First-principles data

* Nd3Ga [#221]: r²SCAN N_5d(E_F) of Nd in states/(eV·Nd atom) 1.37, N_4s(E_F) of Ga in states/(eV·Ga atom) 0.008, N_4p(E_F) of Ga in states/(eV·Ga atom) 0.75
* orthorhombic Sm2TiO5: r²SCAN electron m* (∥ b) 1.6 mₑ, electron mass parallel to the c-axis 1.9 mₑ
* C16H39NaO6Si3 [#146]: r2SCAN+rVV10 shifted to the HSE06 gap n(E ⊥ c) at 589 nm 1.61, real part of the refractive index for E ∥ c at 589 nm 1.59
* Tm2NiSn6 [#65]: r²SCAN volume-specific absorption cross-section σ_abs/V of a small sphere in H₂O (400–700 nm) 13 μm²/μm³, volume-specific absorption cross-section σ_abs/V of a small sphere in H₂O (700–1350 nm) 4.1 μm²/μm³